Within rev-vdW-DF2//r²SCAN+rVV10, the reaction N(surface) + 3/2 Cl2(g) → 3 Cl(surface) + 1/2 N2(g) on TiN(100) from a bare start, with 5.6 N per nm² substituted, each by 3 Cl (in-plane supercell area: 0.71 nm2) (remark: not checked against measurements; a rebuilt layer, which a real surface needn't reach) is found to have a mean reaction energy (from zero up to this coverage) of -3.59 eV.

the gas-phase dissociative ionization e⁻ + HfCl3(StBu) → HfCl2(StBu)⁺ (rearranged) + Cl + 2 e⁻ was studied in r²SCAN-D4//ωB97X-D3(BJ) (remark: not checked against measurements), where its thermochemical threshold energy at 0 K equals 11.66 eV.

Within LDA on r²SCAN+rVV10 geometries, a shorted capacitor of polar (Pca21) Hf0.5Zr0.5O2 (111) between Ru(0001) electrodes (6 cation planes thick, ordered alloy, hcp Ru strained to fit the film, abrupt single-domain model, polarization counted from cubic fluorite, with 1/4 O added for each outermost cation at its top interface, at the top electrode) (remark: the same calculation in r2SCAN+rVV10 missed its lab check; includes any change in the interface's bonding) is found to have a change in the electron barrier on polarization switching (pointing away from the electrode minus toward it) of -0.05 eV.

Within r2SCAN, 1:3:6 amorphous In-Ga-Zn oxide (In:Ga:Zn atomic ratio) (remark: a learned potential made the glass) is found to have a share of Ga atoms with coordination number 4 of 85 %, a share of Ga atoms with coordination number 5 of 14 % and a share of Ga atoms with coordination number 6 of 1 %.

Within optB88-vdW//rev-vdW-DF2, the dissociation step *CH2CH(CH)O → *CH2CHO + *CH on the (111) facet of Ir (remark: not checked against measurements) is found to have a reaction energy (each species adsorbed separately) of -1.02 eV.

the Si–Ca pair (neutral atoms, isolated) (lowest electronic state found, relative to the separated-atom limit) was studied in scalar-relativistic r²SCAN (remark: not checked against measurements), where its interaction energy (0.45 Å apart) equals 896.2 eV, its interaction energy (0.5 Å apart) equals 666.6 eV, its interaction energy (0.6 Å apart) equals 398.7 eV, its interaction energy (0.7 Å apart) equals 260.2 eV, its interaction energy (0.8 Å apart) equals 178.7 eV and its interaction energy (0.9 Å apart) equals 121.5 eV.

An In atom (bonded to 6 O at 2.13 to 2.30 Å; 1.2 Å into the amorphous InGa3Zn2O8 from the interface) in a stack of amorphous Al2O3 film on amorphous InGa3Zn2O8 was studied in HSE06 ΔSCF (remark: atoms' shifts narrowly missed their lab check; one small model of the interface), where its core-level In 3d binding-energy shift (relative to the mean line inside the amorphous InGa3Zn2O8) equals -0.17 eV.

Within transition-state theory on rev-vdW-DF2//r²SCAN+rVV10, the reaction O-H* + (O)2GaMe* → (O)3Ga* + CH4 (later ligand exchange; following O-H* + GaMe3 → O-GaMe2* + CH4 and then O-H* + O-GaMe2* → (O)2GaMe* + CH4; the grafted Ga is bonded to two O and two OH of the surface) on hydroxylated β-Ga2O3(010), with 5.8 terminal OH and 5.8 bridging OH per nm² (1.37 nm² cell) (remark: r2SCAN+rVV10 missed its lab check on barriers) is found to have a log10 of the rate constant of crossing the barrier in s⁻¹ (100 °C) of -6.8, a log10 of the rate constant of crossing the barrier in s⁻¹ (200 °C) of -2.7, a log10 of the rate constant of crossing the barrier in s⁻¹ (300 °C) of 0.0 and a log10 of the rate constant of crossing the barrier in s⁻¹ (400 °C) of 1.9.